First-principles data

Formula & Symmetry & Theory & Remark & Highest zone-center phonon [cm⁻¹] \\
\hline
CsTiSeS2 & P-1, triclinic & PBEsol & without LO-TO splitting & 424 \\
ScSbTe & Pnma, orthorhombic & PBEsol & without LO-TO splitting & 239 \\
Sc5IrPt4 & P4/mmm, tetragonal & PBEsol & without LO-TO splitting & 287 \\
Y2Rh3Si & P63/mmc, hexagonal & PBEsol & without LO-TO splitting & 348 \\
TaMo2N3 & P-31m & PBEsol & without LO-TO splitting & 619 \\
MoCo2 & Cmcm, orthorhombic & PBEsol & without LO-TO splitting & 294 \\
LaAu4AgGa2 & R-3m, rhombohedral & PET-OMAD-S (machine-learned potential) & without LO-TO splitting & 153 \\
BaAgF5 & P-1, triclinic & SevenNet-l3i5 (machine-learned potential) & without LO-TO splitting & 525 \\
Sn2PtSe6 & C2/m, monoclinic & rVV10 & without LO-TO splitting & 213 \\
Hf3MnIr2 & P4/mmm, tetragonal & PET-OMat-S (machine-learned potential) & without LO-TO splitting & 222 \\
FePd4 & I4/m, tetragonal & MEAM (force field) & without LO-TO splitting & 185 \\
Mo3InS3 & P63/m, hexagonal & PBEsol & without LO-TO splitting & 363 \\
MgTaRh2 & P4/mmm, tetragonal & PBEsol & without LO-TO splitting & 290 \\
Ta4Rh5 & I4/mmm, tetragonal & PET-OMat-S (machine-learned potential) & without LO-TO splitting & 212 \\
SrMg2Au & Cmcm, orthorhombic & PBEsol & without LO-TO splitting & 237 \\
HgPbO3 & R-3, rhombohedral & PBEsol & without LO-TO splitting & 500 \\
MnAu5Cu6 & Immm & PBEsol & without LO-TO splitting & 219 \\
PdCu2Al & F-43m & PET-MAD-S 1.6 (machine-learned potential) & without LO-TO splitting & 281 \\
CoPd2 & Immm, orthorhombic & PET-OMat-S (machine-learned potential) & without LO-TO splitting & 210 \\
Ni3CuAl2 & Cmmm, orthorhombic & MACE-MPA-0 (machine-learned potential) & without LO-TO splitting & 318 \\
Hf3Ni2Si4 & C2/m, monoclinic & SevenNet-l3i5 (machine-learned potential) & without LO-TO splitting & 420 \\
MoSiC2 & R3m & PBEsol & without LO-TO splitting & 781 \\
MgLa3Zn4 & R-3m, rhombohedral & PET-OMat-S (machine-learned potential) & without LO-TO splitting & 166 \\
BaNiSi & P4/nmm, tetragonal & MACE-MPA-0 (machine-learned potential) & without LO-TO splitting & 292 \\
ordered Mg0.2Cd0.8Se & I-4, tetragonal & PBEsol & without LO-TO splitting & 272 \\
TaNb2Ru5 & Pbam, orthorhombic & PET-MAD-S 1.6 (machine-learned potential) & without LO-TO splitting & 251 \\
Zr2Ni2Ag & P4/mbm, tetragonal & EAM (force field) & without LO-TO splitting & 290 \\
Sr6MgAg & I4/mmm & MACE-MPA-0 (machine-learned potential) & without LO-TO splitting & 159 \\
Ti2Cr2CN3 & R-3m, rhombohedral & PBEsol & without LO-TO splitting & 654 \\
IrRh2In4 & R-3m, rhombohedral & PBEsol & without LO-TO splitting & 198 \\
MoNi5 & Cmmm, orthorhombic & PBEsol & without LO-TO splitting & 274 \\
Pb2SnSeTe2 & P3m1, trigonal & PET-MAD-S 1.6 (machine-learned potential) & without LO-TO splitting & 125 \\